First-principles data

wurtzite gallium nitride, Ga(N), charge +1, spin 3/2, about C3v symmetry, nucleus: Ga with 3 N at 1.92 Å and 1 Ga at 2.33 Å, 2.33 Å from the atom with the most spin, mean of 3 alike
functional: r2SCAN on HSE06 geometries
quadrupole coupling eQVzz/h of ⁶⁹Ga: 30.4 MHz
net spin on the atom (in its Voronoi cell): 0.199 electrons